According to r2SCAN+rVV10, orthorhombic Ag8Sn3VTe4S8 (Fmm2) has a density of 5.41 g/cm³, an energy above competing phases of 118 meV/atom and a cohesive energy of 3.41 eV/atom.